Calculated properties

At the PET-OMat-S (machine-learned potential) level, K2Br3 in R-3c shows a formation energy of -1.33 eV per atom.
At the GGA-PBEsol level, tetragonal TiNbSr2O6 in P4/mmm (ε_biax = +1% in the (001) plane, all other strains zero) shows an average nearest-neighbour interatomic distance of 2.153 Å, a shortest Nb–neighbor distance in the first coordination shell of 1.985 Å and a longest Nb bond length in the first coordination shell of 2.003 Å.